clean copper (100) surface, ordered monolayer of the amine C8H19N (R-NH2 → RNH2*, R = octyl), surface density 5.26 molecules per nm², 2 in each cell by optB88-vdW on rev-vdW-DF2 geometries (remark: not checked against measurements; noisy by about 0.05 eV) -> substrate work function before coating 4.84 eV